| crystal | symmetry | system | functional | remark | result |
|---|---|---|---|---|---|
| tetragonal (P42/nmc) Hf0.5Zr0.5O2:Y with Y at a cation-site fraction of 12.5% and compensating V_O at an O-site fraction of 3.12% | - | on a (001) polar-phase template at -2% epitaxial strain, in its own energetically favored orientation, one Hf14Zr14Y4O62 quasirandom configuration | r2SCAN | not checked against measurements; the tetragonal cell is distorted, and is tetragonal only on average | mean optical dielectric constant 4.76 |
| phosphosilicate glass (PSG) with P:Si = 1:8 (Si32P4O74 model) | - | one NH3 molecule, in the ring of 7 Si and 7 O forming one cell's limiting constriction, whose centre lies 2.44 Å from the nearest atom of the undistorted network, shortest contact 2.03 Å for H···O | transition-state theory on r2SCAN+rVV10 | not checked against measurements; the glass is a bond-switching model; may hold only below about 10^3 Pa; uncertain by an order of magnitude or more; a real film may be far more permeable | log10 P at 25 °C for that cell (dilute-gas permeability P in mol/(m·s·Pa)) -19.1 |
| the reaction Rh(Me-amd)(CO)2* → Rh(Me-amd)(CO)* + CO* on Al/Rh-terminated RhAl(110) | - | Me-amd: N,N'-dimethylacetamidinate | harmonic transition-state theory on rev-vdW-DF2 | this method missed its lab check on barriers | log10(k1/s⁻¹), forward step, T = 200 °C 8.4; log10(k1/s⁻¹), forward step, T = 300 °C 9.3; log10(k1/s⁻¹), forward step, T = 400 °C 10.0; log10 kb (s⁻¹ per site, unit coverages) at 300 °C 2.8; log10 of the reactive sticking coefficient at 300 °C 0.0 |
| cubic rocksalt (B1) Al0.67Sc0.33N with magnesium and titanium substituting 2.08% and 2.08% of the cations, respectively | - | fully relaxed Al30Sc16TiMgN48 supercell, one special quasi-random structure | LDA | the same calculation in r2SCAN+rVV10 missed its lab check | ΔE vs. wurtzite (B4) -11.3 meV per formula unit |
| Al | Fm-3m | Al vacancy at the 1/2⟨110⟩ 60° dislocation, Burgers vector 1/2⟨110⟩, line along ⟨110⟩, glide plane (111), one defect per 8.5 Å of line | PBEsol | - | distance of the lowest-energy site from the dislocation core centre 2.8 angstrom; Voronoi excess volume of its most favourable core site before segregation -2.3 % |
| amorphous In-Ga-Zn-O (In:Ga:Zn = 4:2:3) | - | O atom (bonded to 1 In, 1 Ga and 2 Zn; 2.94 Å from the defect) at an O vacancy holding one H (charge +1; as H on metal; the missing O was bonded to 1 In, 1 Ga and 1 Zn; nearest metals Ga at 1.8 Å, In at 2.1 Å, Zn at 2.4 Å, In at 3.2 Å and Zn at 3.3 Å) | r2SCAN | such values missed their lab check; a learned potential made the glass; the sign means little, as η is near 1 | C_Q(¹⁷O) 2.56 MHz; asymmetry parameter of the nuclear quadrupole interaction 0.91 |
| amorphous ternary oxide containing indium and zinc in a mole ratio of 5 to 1 | - | In atom (bonded to 6 O at 2.07 to 2.34 Å), defect-free, melt-quenched sample 2 | r2SCAN | such values missed their lab check, which had only other elements; a learned potential made the glass | ¹¹⁵In nuclear quadrupole coupling constant (C_Q) 244 MHz; asymmetry parameter of the nuclear quadrupole interaction 0.52 |
| W2N | I4_1/amd | Cl randomly substituted for N, N-site fraction 19%, overall site fraction 6.2/100 | PBEsol | the lattice partly rebuilt itself on relaxing; a cell changed shape, which a film might not allow; not fully relaxed | root-mean-square displacement of atoms from their ideal lattice positions 0.38 angstrom; largest principal strain against the perfect crystal at equal volume (in any cell, uncertain by up to 2 points) 5.8 % |